First-principles data

When LiB6O9F (Pna21) is calculated with DFT (r2SCAN), the nearest-neighbour bond length d(B–O) is 1.34 Å, the nearest-neighbour bond length d(B–F) is 1.44 Å and the nearest-neighbour bond length d(Li–O) is 1.96 Å. When Pd3Ni2O8 (C2/m) is calculated with r2SCAN+U, the energy above hull (E_hull) is 35 meV per atom and the crystallographic density Dx is 6.59 g/cm³. When Ru4InSb12 (Im-3) is calculated with DFT (r2SCAN), the optical reflectivity R at 450 nm is 55 %, the optical reflectivity R at 550 nm is 49 %, the optical reflectivity R at 633 nm is 47 % and the optical reflectivity R at 650 nm is 47 %. We ran r2SCAN shifted to the HSE06 gap on Ce2TaNbN6 (P21/c) and found that its static refractive index n(0) is 3.84, its ion-clamped dielectric constant is 14.7, its refractive index at a wavelength of 589 nm is 4.68, its long-wavelength birefringence is 0.067, its birefringence at 589 nm is 0.375 and its lowest photon energy with direct absorption coefficient α_dir ≥ 1 μm⁻¹ is 1.15 eV. When V2PtN (Cmcm) is calculated with DFT (r2SCAN), the resistivity–mean free path product along the worst axis is 37.0 ×10⁻¹⁶ Ω m². When ThSO7Te (P21/c) is calculated with r2SCAN+rVV10, the shear elastic modulus is 33.9 GPa, the Young's modulus is 84.9 GPa, the Poisson's ratio ν is 0.25, the crystallographic density Dx is 6.12 g/cm³, the bulk modulus B is 53.4 GPa and the universal anisotropy index A^U is 0.85. When CrRb2CsF6 (P-1) is calculated with r2SCAN+U, the mean Cs Bader volume is 34.5 Å3, the mean Rb Bader volume is 27.0 Å3, the mean Cr Bader volume is 7.5 Å3 and the mean F Bader volume is 16.3 Å3. When EuCe2Si2S8 (Cc) is calculated with hybrid DFT (HSE06), the calculated electronic band gap is 2.40 eV.